Simulation summary

We ran r2SCAN meta-GGA on Al-site P at the [1-10] symmetric tilt Σ3 (111) grain boundary in CsCl-type RhAl (substituting on the most open Al site, one solute atom per 0.61 nm²) (remark: not checked against measurements) and found that its energy change on moving the solute from a substitutional site in bulk RhAl to the segregation site is -1.44 eV.